Calculated properties

Task: estimate the RPBE on rescaled r2SCAN geometries result for one Ar atom captured by the Si monovacancy in cobalt disilicide (CoSi2) (space group Fm-3m, cubic) (remark: not checked against measurements).
Answer: log10 of the vacancy-to-host-atom ratio at which half of the argon is trapped at 100 °C -26.8, log10 of the vacancy-to-host-atom ratio at which half of the argon is trapped at 400 °C -14.7 and log10 of the vacancy-to-host-atom ratio at which half of the argon is trapped at 800 °C -9.1

Q: What does PBEsol on rescaled r2SCAN geometries give for one Ar atom captured by the Si monovacancy in zirconium disilicide (ZrSi2) (space group Cmcm, orthorhombic) (energetically preferred site on the Si sublattice) (remark: not checked against measurements; includes the vacancy's move to another kind of site)?
A: The log10 of the vacancy-to-host-atom ratio at which half of the argon is trapped at 100 °C is -52.1, the log10 of the vacancy-to-host-atom ratio at which half of the argon is trapped at 400 °C is -29.1 and the log10 of the vacancy-to-host-atom ratio at which half of the argon is trapped at 800 °C is -18.4.

Q: What does RPBE on rescaled r2SCAN geometries give for one Ar atom captured by the C monovacancy in AlTi2C (space group P63/mmc, hexagonal) (remark: not checked against measurements)?
A: The log10 of the vacancy-to-host-atom ratio at which half of the argon is trapped at 100 °C is -1.6, the log10 of the vacancy-to-host-atom ratio at which half of the argon is trapped at 400 °C is -1.0 and the log10 of the vacancy-to-host-atom ratio at which half of the argon is trapped at 800 °C is -0.7.

Q: What does r2SCAN meta-GGA give for one Ar atom captured by the Si monovacancy in trinickel silicide (Ni3Si) (space group Pm-3m, cubic) (remark: not checked against measurements; the lowest interstitial has a host atom off its site, which may take a high barrier to reach; in the undisturbed crystal it would dissolve less, bind to vacancies more strongly and perhaps move faster; the small cell strains the interstitial, raising its energy)?
A: The log10 of the vacancy-to-host-atom ratio at which half of the argon is trapped at 100 °C is -87.9, the log10 of the vacancy-to-host-atom ratio at which half of the argon is trapped at 400 °C is -48.3 and the log10 of the vacancy-to-host-atom ratio at which half of the argon is trapped at 800 °C is -29.9.

Q: What does r2SCAN+rVV10 on rescaled r2SCAN geometries give for Ar trapped at a vacancy of Mo in MoN (space group Pnma) (remark: not checked against measurements; the small cell strains the interstitial, raising its energy)?
A: The log10 of the vacancy-to-host-atom ratio at which half of the argon is trapped at 100 °C is -75.4, the log10 of the vacancy-to-host-atom ratio at which half of the argon is trapped at 400 °C is -41.8 and the log10 of the vacancy-to-host-atom ratio at which half of the argon is trapped at 800 °C is -26.2.

Q: What does r2SCAN meta-GGA give for one Ar atom captured by the Ta monovacancy in ditantalum nitride (Ta2N) (space group P-31m, trigonal) (remark: not checked against measurements; the lowest interstitial has a host atom off its site, which may take a high barrier to reach; in the undisturbed crystal it would dissolve less, bind to vacancies more strongly and perhaps move faster)?
A: The log10 of the vacancy-to-host-atom ratio at which half of the argon is trapped at 100 °C is -86.4, the log10 of the vacancy-to-host-atom ratio at which half of the argon is trapped at 400 °C is -48.0 and the log10 of the vacancy-to-host-atom ratio at which half of the argon is trapped at 800 °C is -30.2.